Simulation summary

With r2SCAN, we obtain for Sc6CO2N2 (space group C2/m) a mean Bader effective charge QB of Sc of 1.65 e, a mean Bader effective charge QB of C of -2.25 e, a mean Bader effective charge QB of O of -1.54 e and a mean Bader effective charge QB of N of -1.97 e.
With r2SCAN, we obtain for ordered K0.2Na0.8Cl (space group R-3m) a mean Bader effective charge QB of K of 0.84 e, a mean Bader effective charge QB of Na of 0.88 e and a mean Bader effective charge QB of Cl of -0.88 e.